Calculated properties

DFT (r2SCAN) gives rhombohedral Sn₂CdHg₂S₅ [R3m] a mass per unit volume of 6.812 g/cm3, a mean NN distance of 2.779 Å, a lattice parameter along the a axis of 3.983 Å, a c of 48.51 Å and a ⟨d⟩ from the Hg site to its 6 NNs of 2.804 Å.
hybrid DFT (HSE06) gives tetragonal GaMg₂BaO₄F [I4/mcm] a mass per unit volume of 5.295 g/cm3, a mean NN distance of 2.054 Å, a lattice parameter along the a axis of 6.301 Å, a c of 10.70 Å and a ⟨d⟩ from the Mg site to its 8 NNs of 2.331 Å.